Computed values

| Formula | Space group | Case | Functional | Remark | Result |
|---|---|---|---|---|---|
| MgPdPt2O6 | Cmmm | interstitial O | r2SCAN with HSE06 band edges | - | transition level above valence band (+1/0) 0.45 eV; transition level below conduction band (+1/0) 1.72 eV |
| rock-salt aluminum nitride | - | O_N | HSE06 hybrid DFT | further charges may be stable | transition level above valence band (+1/-1) 5.58 eV; transition level below conduction band (+1/-1) 0.47 eV |
| β-Ga2O3 | C2/m | Be on Ga's site | HSE06 hybrid DFT | - | transition level above valence band (+1/0) 0.55 eV; transition level below conduction band (+1/0) 3.63 eV; transition level above valence band (0/-1) 1.20 eV; transition level below conduction band (0/-1) 2.99 eV |
| Y3CuSiS7 | P63 | Cr on Cu's site | r2SCAN with HSE06 band edges | further charges may be stable | transition level above valence band (+2/+1) 1.50 eV; transition level below conduction band (+2/+1) 1.25 eV; transition level above valence band (+1/0) 1.76 eV; transition level below conduction band (+1/0) 0.99 eV |
| monoclinic Cu2SiSe3 | Cc | Ni_Cu, Wyckoff position 4a (0.01, 0.25, 0.5) | DD-RSH-CAM | - | transition level above valence band (+1/0) 1.27 eV; transition level below conduction band (+1/0) 0.51 eV |
| monoclinic KPO3 (potassium metaphosphate) | P21/c | C_O, Wyckoff position 4e at (0.16, 0.04, 0.14) | r2SCAN with HSE06 band edges | - | transition level above valence band (+2/0) 2.16 eV; transition level below conduction band (+2/0) 4.88 eV; transition level above valence band (0/-1) 3.15 eV; transition level below conduction band (0/-1) 3.89 eV; transition level above valence band (-1/-2) 5.66 eV; transition level below conduction band (-1/-2) 1.38 eV |
| CuAu-I Ga0.5Al0.5As | - | Mg_Al | HSE06 hybrid DFT | - | transition level above valence band (0/-1) 0.04 eV; transition level below conduction band (0/-1) 1.80 eV |
| hexagonal lanthanum oxide | - | (Hf_La–Ge_La) defect complex | HSE06 hybrid DFT | the host may rearrange around Ge_La–Hf_La(0); the host may rearrange around Ge_La–Hf_La(-2) | transition level above valence band (0/-2) 4.35 eV; transition level below conduction band (0/-2) 0.95 eV |
| CaIn2S4 | Cccm | interstitial H | DD-RSH-CAM | - | transition level above valence band (+1/-1) 2.70 eV; transition level below conduction band (+1/-1) 0.90 eV |
| rhombohedral ordered In0.5Al0.5Sb | R3m | Sn_In | HSE06 hybrid DFT | further charges may be stable | transition level above valence band (+1/0) 1.16 eV; transition level below conduction band (+1/0) 0.00 eV |
| orthorhombic SrNb2O4 | Pbcm | Cl_O, Wyckoff position 4d (0.49, 0.65, 0.25) | r2SCAN with HSE06 band edges | further charges may be stable | transition level above valence band (0/-1) 0.88 eV; transition level below conduction band (0/-1) 1.01 eV |
| polar orthorhombic hafnium oxide | Pca21 | (Sr_Hf–F_O) defect complex | r2SCAN meta-GGA | the host may rearrange around F_O–Sr_Hf(+2); the host may rearrange around F_O–Sr_Hf(+1) | transition level above valence band (+2/+1) -0.13 eV |
| I-copper tungsten sulfide | - | Cl_S | HSE06 hybrid DFT | - | transition level above valence band (+1/0) 1.28 eV; transition level below conduction band (+1/0) 1.05 eV |
| β-tin selenide | Cmcm, #63 | substitutional Nd impurity at the Sn site | HSE06 hybrid DFT | By its imaginary polar vibration the perfect crystal would distort at 0 K, and these numbers are for the undistorted form; 4f levels left out | transition level above valence band (+1/0) 0.48 eV; transition level below conduction band (+1/0) 0.00 eV |
| wurtzite-derived Mg2PN3 | - | Cu_Mg | HSE06 hybrid DFT | - | transition level above valence band (0/-1) 1.66 eV; transition level below conduction band (0/-1) 3.41 eV |
| monoclinic K2Ca6Si4O15 | P2/c | V_Si, 4g site at (0.22, 0.21, 0.24) | HSE06 hybrid DFT | - | transition level above valence band (+1/0) 1.71 eV; transition level below conduction band (+1/0) 4.95 eV; transition level above valence band (0/-2) 2.91 eV; transition level below conduction band (0/-2) 3.75 eV; transition level above valence band (-2/-4) 3.51 eV; transition level below conduction band (-2/-4) 3.14 eV |